Li3NbO4 (No. 139), (110) biaxial strain, ε = +1.5% by DFT-PBEsol → lowest optical phonon at the zone centre (negative if imaginary) -162.9 cm⁻¹
ordered Ga0.5Al0.5N (No. 123) by DFT-HSE06 → lowest optical phonon at the zone centre (negative if imaginary) 234.6 cm⁻¹
Ta4MnCo (No. 97) by DFT-HSE06 → lowest optical phonon at the zone centre (negative if imaginary) -91.21 cm⁻¹
ordered CuGaS0.5Te1.5 (No. 5) by DFT-HSE06 → lowest optical phonon at the zone centre (negative if imaginary) 61.25 cm⁻¹
Au2ScBO4 (No. 82) by SevenNet-0 (machine-learned potential) → lowest optical phonon at the zone centre (negative if imaginary) -77.67 cm⁻¹
Cu3Sn (No. 194) by DFT-HSE06 → lowest optical phonon at the zone centre (negative if imaginary) 87.04 cm⁻¹
Au3Cu5 (Cmmm) by MACE-MPA-0 (machine-learned potential) → lowest optical phonon at the zone centre (negative if imaginary) 58.20 cm⁻¹
Ni3Si (No. 221), +1% axial strain in the [110] direction by DFT-PBEsol → lowest optical phonon at the zone centre (negative if imaginary) 203.1 cm⁻¹